Calculations on Tl2IrAsO8 (Cmmm) with LDA yield a DOS within ~0.4 eV of E_F of 0.346 states/eV per atom.
Calculations on Pd3NiFe12 (Pm-3m) with HSE06 yield a DOS within ~0.4 eV of E_F of 0.337 states/eV per atom, a near-E_F spin polarization of -24.01 % and a maximum site-projected spin moment of 3.417 Bohr magnetons.
With r²SCAN-L, we obtain for PtRuBaO6 (P-31c) a DOS within ~0.4 eV of E_F of 0.346 states/eV per atom, a near-E_F spin polarization of 73.03 % and a maximum site-projected spin moment of 1.374 Bohr magnetons.
With rev-vdW-DF2, we obtain for W3TaSe6Te2 (P-6m2) a DOS within ~0.4 eV of E_F of 0.261 states/eV per atom.
With PBEsol, we obtain for Nb3Co8Zn (P3m1) a DOS within ~0.4 eV of E_F of 1.266 states/eV per atom, a near-E_F spin polarization of -7.87 % and a maximum site-projected spin moment of 0.529 Bohr magnetons.
With AM05, we obtain for AuGa3Ag12 (Fmm2) (remark: doubtful: the average over energy may be far from the value at the Fermi level itself, and can even change the other way) a DOS within ~0.4 eV of E_F of 0.289 states/eV per atom.
With HSEsol, we obtain for SnPdTa6 (P3) (remark: doubtful: the average over energy may be far from the value at the Fermi level itself, and can even change the other way) a DOS within ~0.4 eV of E_F of 0.796 states/eV per atom.
Calculations on Hf4CoNi3Ge4 (I-42m) (+1% biaxial strain in the (001) plane) with GAM yield a DOS within ~0.4 eV of E_F of 0.634 states/eV per atom.
With PBEsol+SOC, we obtain for Rh2USi2 (I4/mmm) a DOS within ~0.4 eV of E_F of 1.314 states/eV per atom, a maximum site-projected spin moment of 1.226 Bohr magnetons and a magnitude of the largest atomic orbital magnetic moment of 1.703 Bohr magnetons. Experimentally, it has an ordered moment of 1.95 μB (ThCr2Si2 type, for U).
Calculations on CuCo3LuC (P6/mmm) (+0.8% uniaxial deformation along [0001]) with PBEsol yield a DOS within ~0.4 eV of E_F of 0.996 states/eV per atom, an E(ε) − E(0) of 0.699 meV per atom and a uniaxial stress (+ tensile, − compressive) of 2.449 GPa.
With LDA, we obtain for SnSi4C (P3m1) (-3% biaxial strain in the (0001) plane) a DOS within ~0.4 eV of E_F of 0.243 states/eV per atom.
Calculations on BaSrCo4P8 (P4/mmm) with SOGGA yield a DOS within ~0.4 eV of E_F of 0.562 states/eV per atom.
With rev-vdW-DF2, we obtain for CrPdSe4 (P2/m) (AFM stacking of FM (010) layers) a DOS within ~0.4 eV of E_F of 0.512 states/eV per atom, a maximum site-projected spin moment of 2.525 Bohr magnetons and an energy referenced to the state obtained from a ferromagnetic (FM) initial guess of 15.74 meV per Cr atom.
With PBEsol, we obtain for Al4NiMn3 (C2/m) a DOS within ~0.4 eV of E_F of 0.732 states/eV per atom, a near-E_F spin polarization of -44.42 %, a maximum site-projected spin moment of 2.037 Bohr magnetons and an E − E(Pmmm ordering) of 1.420 meV per atom.
With rVV10, we obtain for ZrTaHf2S8 (P3m1) a DOS within ~0.4 eV of E_F of 0.263 states/eV per atom, a G_Hill of 26.20 GPa, a polycrystalline Young's modulus (Hill) of 64.85 GPa, an elastic tensor component C11 of 137.7 GPa, an elastic tensor component C12 of 30.00 GPa and an elastic tensor component C13 of 11.61 GPa.
Calculations on Zn3Ni2CoIr3Y6 (Imm2) with TASK yield a DOS within ~0.4 eV of E_F of 0.557 states/eV per atom.